Calculated properties

We ran PBEsol on Ba$_3$Sr$_3$As$_2$PBr$_3$ (space group Cm) (biaxially strained by +2.4% in the (010) plane) and found that its energy relative to the unstrained structure is 6.470 meV/atom and its average in-plane stress (tensile positive) is 1.223 GPa.

We ran PBEsol on RuCuAl (space group Cmcm) and found that its average DOS within approximately ±0.2 eV of the Fermi level is 0.782 states/eV per atom.